crystal & system & theory & remark & result \\
\hline
gas-phase dissociative ionization e⁻ + BMe2Br → BMe2⁺ + Br + 2 e⁻ & - & B2GP-PLYP-D3(BJ)//ωB97X-D3(BJ) & not checked against measurements & thermodynamic threshold energy at 0 K 10.50 eV \\
adlayer of OH on Si-terminated TiSi2(111) in the C54 phase & surface cell area 1.36 nm² & rev-vdW-DF2 & not checked against measurements; the surface itself rearranges; at best metastable in rev-vdW-DF2; may be far too high, as forms that rebuild the surface were set aside & integral formation energy per adsorbate at 15.4 nm⁻², H2O(g)/H2(g) references -1.07 eV; integral formation energy per adsorbate at 17.6 nm⁻², H2O(g)/H2(g) references -1.00 eV \\
wz-AlN:Be,Hf with 25% Be and 25% Hf as percentages of all cation sites & unstressed, disorder represented by a single Al24Be12Hf12N48 quasirandom cell & r2SCAN meta-GGA & not checked against measurements & a-axis length 3.220 Å; unit-cell dimension along the c axis 4.836 Å \\
amorphous InGaZnO_x (In/Ga/Zn molar ratio 1/1/2) & In atom (neighbours O at 2.04, 2.09, 2.12, 2.14 and 2.31 Å; nearest metal Zn at 2.92 Å; 4.61 Å from the defect) at an O vacancy (charge +1; the missing O was bonded to 2 Ga and 1 Zn; nearest metals Ga at 1.7 Å, Ga at 2.2 Å, Ga at 3.1 Å, Zn at 3.3 Å and Zn at 3.4 Å) & r2SCAN meta-GGA & a learned potential made the glass; this form is never the stable one in HSE06 & integrated s spin density within the atom's PAW sphere 0.006 electrons; n_p↑ − n_p↓ within the atomic PAW sphere 0.002 electrons; d-projected spin population within the atomic PAW sphere 0.001 electrons \\
ZnCl2* dissociation to ZnCl* + Cl* at the (111) surface of nickel & - & harmonic transition-state theory on optB88-vdW//rev-vdW-DF2 & the same calculation in rev-vdW-DF2 missed its lab check on barriers & log10 of the forward rate constant in s⁻¹ at 200 °C 11.7; log10 of the forward rate constant in s⁻¹ at 300 °C 11.8; log10 of the forward rate constant in s⁻¹ at 400 °C 11.9; log10 of the site-normalized backward rate constant in s⁻¹ at unit coverages, 300 °C 8.2; reactive sticking coefficient at 300 °C (log10) 0.0 \\
gaseous PdCl2(PMe3) & name: dichloro(trimethylphosphine)palladium & r²SCAN-D4//ωB97X-D3(BJ) & not checked against measurements & first vertical ionization energy 8.30 eV; first adiabatic ionization energy 8.18 eV; vertical electron affinity (VEA) 1.28 eV; adiabatic electron affinity E_ea 1.85 eV; vertical photodetachment energy of the anion 2.31 eV \\
atomic H adsorbed on fluorinated bixbyite Y2O3(111), with 3.1 bridging F per nm² & at an adsorbate coverage of 0.52 per square nanometre & r²SCAN+rVV10 & not checked against measurements & ΔE_ads (negative means binding) -1.27 eV; adsorption energy relative to ½ H2 1.07 eV \\
gas-phase ion-pair formation e⁻ + InEtCl → InEt⁺ + Cl⁻ + e⁻ & - & r²SCAN-D4//ωB97X-D3(BJ) & not checked against measurements & thermodynamic threshold energy at 0 K 6.35 eV \\
gaseous tetrakis(ethylmethylamido)zirconium (Zr(NEtMe)4) & C atom (bonded to 3 H and N; one of 4 alike), isolated molecule & HSE06 ΔSCF on r²SCAN+rVV10 geometries & its lab check passed, but lacked some of these elements & C 1s photoelectron peak position on a vacuum-referenced binding-energy scale calibrated with one experimental line 290.74 eV; ΔE_B(C 1s) relative to C bound to 4 H in CH4(g) -0.10 eV \\
pair of neutral Ar and Sn atoms in vacuum & lowest-lying state found, measured from the free-atom dissociation limit & scalar-relativistic LDA & not checked against measurements & interaction energy at a separation of 0.6 Å 951.1 eV; interaction energy at a separation of 0.7 Å 562.6 eV; interaction energy at a separation of 0.8 Å 343.9 eV; interaction energy at a separation of 0.9 Å 220.8 eV; interaction energy at a separation of 1 Å 147.4 eV; interaction energy at a separation of 1.1 Å 100.7 eV \\
clean W(110) vs. a-Si3N4 bearing 4.3 NH2/nm² and 4.3 NH/nm² & initial uptake of bis(tert-butylimido)bis(dimethylamido)molybdenum after the inhibitor 3-hexyne (100 Pa; a full layer wherever it stays), at 10 Pa precursor & transition-state theory on rev-vdW-DF2//r²SCAN+rVV10 (no better than guessing on published processes) & this method missed its lab check on sticking probabilities; first steps on ideal surfaces, not a film's selectivity; one patch of a glass that a learned potential made; the limits are for a further step that takes 1 s or no time; the slab has a lower form; this approach missed its lab check on selectivity; uptake on W(110) is rough & lower bound on log10 of the ratio of uptake rates, W(110) to Si3N4, at 150 °C -46.8; lower bound on log10 of the ratio of uptake rates, W(110) to Si3N4, at 250 °C -40.7; lower bound on log10 of the ratio of uptake rates, W(110) to Si3N4, at 350 °C -36.5; upper bound on log10 of the uptake-rate ratio, W(110) to Si3N4, at 150 °C -43.5; upper bound on log10 of the uptake-rate ratio, W(110) to Si3N4, at 250 °C -35.5; upper bound on log10 of the uptake-rate ratio, W(110) to Si3N4, at 350 °C -30.0 \\
SiICH2CHCH2* dissociation into CH2CHCH2* and SiI* on the Ni/Si-terminated NiSi(111) surface & - & optB88-vdW//rev-vdW-DF2 & not checked against measurements; the surface itself rearranges & energy of reaction with all species adsorbed separately -0.68 eV \\